Computed values

Within transition-state theory on optB88-vdW//r2SCAN+rVV10, (1,3-cyclohexadiene)(p-cymene)ruthenium adsorbed on a full inhibitor layer of acetic acid (bound by AcOH + OH* → C2H3O2* + H2O; 3.4 per nm²) on OH-terminated amorphous SiO2 (4.1 OH nm⁻²) (1.45 nm² surface unit cell, gas-phase pressure of 10 Pa) (remark: not checked against measurements; one patch of a glass that a learned potential made; the slab has a lower form; with estimated vibrations) is found to have a log10 of the fractional coverage of physisorbed or chemisorbed intact molecules in equilibrium with the gas at 250 °C, not counting reactions of -4.7.